sulfur diffusion along the (001) Σ5 twist boundary in fcc Ir; r2SCAN (remark: this method missed its lab check); Arrhenius activation energy for diffusion along [310], including any point-defect formation term 2.20 eV; Arrhenius activation energy for diffusion along [-130], including any point-defect formation term 2.20 eV
Pd diffusion along the (10-11)[1-210] symmetric tilt grain boundary in hcp Ru; RPBE (remark: the same calculation in r2SCAN missed its lab check); Arrhenius activation energy for diffusion along [1-210], including any point-defect formation term 3.46 eV; Arrhenius activation energy for diffusion along [10-1-2], including any point-defect formation term 4.04 eV; activation energy in the easiest direction minus the bulk value -1.16 eV; segregation-corrected activation energy difference, Qgb + E_seg − Q_bulk (easiest direction) -1.30 eV
B diffusion along the Σ11 (332)[1-10] symmetric tilt grain boundary in bcc Mo; RPBE (remark: the same calculation in r2SCAN missed its lab check); Arrhenius activation energy for diffusion along [1-10], including any point-defect formation term 1.97 eV; Arrhenius activation energy for diffusion along [11-3], including any point-defect formation term 0.83 eV; activation energy in the easiest direction minus the bulk value -0.37 eV; segregation-corrected activation energy difference, Qgb + E_seg − Q_bulk (easiest direction) -2.49 eV
C transport along the Σ9 (114) symmetric [1-10]-tilt grain boundary in face-centered cubic Cu; RPBE (remark: the same calculation in r2SCAN missed its lab check); Arrhenius activation energy for diffusion along [1-10], including any point-defect formation term 0.65 eV; Arrhenius activation energy for diffusion along [22-1], including any point-defect formation term 1.23 eV; activation energy in the easiest direction minus the bulk value -0.41 eV; segregation-corrected activation energy difference, Qgb + E_seg − Q_bulk (easiest direction) -0.78 eV
fluorine diffusing through bulk rhodium; PBEsol (remark: the same calculation in r2SCAN missed its lab check); overall diffusion activation energy (migration plus any defect formation) 2.47 eV